| Formula | System | Functional | Remark | XPS chemical shift of Ni 2p3/2 from the substrate component [eV] |
|---|---|---|---|---|
| pristine nickel (111) substrate | surface Ni atom (bonded to 9 Ni, and to Ti of the adsorbate; level with the adsorbate-free surface's top heavy atom; one of 2 alike) beside the adsorbed product of the step Ti(NMe2)4 → Ti(NMe2)3* + NMe2*, adsorbate coverage of 1.20 per nm² | RPBE ΔSCF on r²SCAN+rVV10 geometries | its lab check passed, but had no case like this; the product may have lower forms; about the mean of a spin-split line | -0.27 |